Simulation summary

Within DFT (PBEsol), the (001) La3Zn2 surface in I4/mmm (9.5 Å thick film) is found to have a computed band gap of 0.00 eV. Cs2Cd2OSe2 in C2/m was studied in HISS+SOC, where its computed smallest direct gap equals 2.839 eV and its hole mass (harmonic mean over directions) equals 0.775 m_e. Within DFT-LDA, the (0001) surface of UPt3 in P63/mmc (9.9 Å film) (remark: doubtful: it includes the strain energy of another functional's geometry) is found to have a surface energy of 1.63 J/m². Co_B in SrB2PtO6 in R-3 (1 out of 8) was studied in r2SCAN meta-GGA (remark: doubtful: two programs disagree under PBEsol), where its substitution energy equals 4.54 eV. Within DFT (PBEsol), MnFeCo3NiPd2 in C2/m is found to have a mean distance from Ni to its 12 nearest neighbours of 2.564 Å and a mean distance from Pd to its 12 nearest neighbours of 2.564 Å. In5N2As3 in Cm was studied in DFT-LDA, where its density of states within about 0.4 eV of the Fermi level equals 0.068 states/eV per atom. Within HSE06 hybrid DFT, H_i[0] in CsScHgF6 in P312 (cell size N_atoms = 27) is found to have a computed widest gap near the Fermi level of 2.801 eV, a computed gap between filled and empty levels of 1.568 eV, a net spin moment of the cell of 1 μB and a largest spin moment on one atom of 0.324 μB. Within PET-OMat-S (machine-learned potential), In8Al4P6Sb5As in Cm is found to have an energy of mixing from In4Al2P3As3 and In4Al2P3Sb3 in the P3m1 structure of 3.220 meV/atom.